1. cubic TiN (No. 225), free-standing wire, 0.49 nm across and running along [110],, 6 atoms per repeat, as Ti3N3: PBEsol on rescaled r2SCAN geometries (remark: not checked against measurements) excess energy over the bulk crystal (0 K) 1.448 eV/atom, excess energy per nominal surface area (0 K) 3.05 J/m²